DFT results

* cubic hafnium(IV) oxide: DFT (PBEsol) lowest zone-center optical phonon frequency (negative if imaginary) 248.2 cm⁻¹, mean clamped-ion dielectric constant 5.314, directionally averaged long-wavelength refractive index 2.305, double refraction (ne − no) 0.000; vs experiment: HfO2 (phase not stated): electronic permittivity = 4 (refractive index squared), refractive index = 1.95 (infrared)